DFT results

Ni3PtSi4 (Pmc21), under biaxial strain of +1.5% in the (001) plane
functional: PET-MAD-S 1.6 (machine-learned potential)
volume: 12.9 Å³/atom

ordered GeSc2Se1.5Te2.5 (R3m)
functional: rev-vdW-DF2
density of states within about 0.4 eV of the Fermi level: 0.790 states/eV per atom

ordered Ca0.5Sr0.5ZrO3 (P4/mmm), at 3 GPa
functional: BLYP
electron effective mass: 0.50 m_e

MgO (P63mc)
functional: PBE
electron effective mass: 0.34 m_e

Pd2GeSi (Pmc21)
functional: PBEsol
density: 8.568 g/cm³
mean distance to the nearest neighbour: 2.455 Å
lattice constant a: 3.494 Å
lattice constant b: 6.162 Å
lattice constant c: 5.646 Å
mean distance from the Pd site to its 10 nearest neighbours: 2.687 Å

ordered Rb0.5K0.5Cl (P4/mmm), uniaxial [001] strain of -0.8%
functional: PBE0
calculated smallest direct gap: 7.008 eV

InGa5N6 (P3m1), under biaxial strain of -0.5% in the (0001) plane
functional: r2SCAN
volume: 11.9 Å³/atom

Ga6As3PSb2 (P1)
functional: PET-OMat-S (machine-learned potential)
volume: 25.2 Å³/atom

InB5N6 (Cm)
functional: PBE
electron effective mass: 0.45 m_e

Ag2PNS4 (Cm), under biaxial strain of +1.6% in the (001) plane
functional: PBE+D3(BJ)
longest distance from N to its first shell of neighbours: 1.645 Å
strain normal to the (001) plane: -2.028 %

ScInPI (P4mm), at 4.5 GPa
functional: rev-vdW-DF2
calculated band gap: 0.00 eV

ordered Ga0.5Al1.5O3 (R3), under biaxial strain of +2.4% in the (0001) plane
functional: PBE+D3
electron effective mass: 0.34 m_e